First-principles data

Task: estimate the RPBE on r2SCAN geometries result for Mn migration by the vacancy mechanism in VN (P-6m2) (on N's site, paired with a vacancy of N) (remark: not checked against measurements; a lower path may be missing; activation energies built on it missed their lab check).
Answer: migration energy in the (001) plane 3.03 eV, upper limit on the migration energy for diffusion in all three dimensions 3.71 eV and highest saddle-point energy for solute jumps, relative to the most stable solute–vacancy pair 1.54 eV

Task: estimate the PBEsol on r2SCAN geometries result for Cr migration by the interstitial mechanism in MoN (Pnma) (axes b < c < a) (remark: not checked against measurements; the perfect host can distort, which makes this less sure).
Answer: migration barrier Em (∥ [010]) 4.10 eV, upper bound on Em for in-plane migration in (001) 4.19 eV, upper limit on the migration energy for diffusion in all three dimensions 4.39 eV and formation energy of the highest transition state for Cr migration, referenced to bulk Cr 8.13 eV

Task: estimate the RPBE on r2SCAN geometries result for Zn migration by the vacancy mechanism in TiSi (Pnma) (on Si's site, paired with a vacancy of Si, axes b < c < a) (remark: not checked against measurements; activation energies built on it missed their lab check).
Answer: migration barrier Em (∥ [100]) 2.74 eV, upper limit on the migration energy for diffusion in all three dimensions 2.86 eV and highest saddle-point energy for solute jumps, relative to the most stable solute–vacancy pair 2.60 eV

Q: What does r2SCAN meta-GGA give for Na migration by the vacancy mechanism in MoP (P-6m2) (on Mo's site, paired with a vacancy of Mo) (remark: not checked against measurements; a structure wasn't relaxed in its final electronic state; activation energies built on it missed their lab check)?
A: The migration energy in the (001) plane is 3.92 eV, the upper limit on the migration energy for diffusion in all three dimensions is 5.35 eV and the highest saddle-point energy for solute jumps, relative to the most stable solute–vacancy pair is 0.84 eV.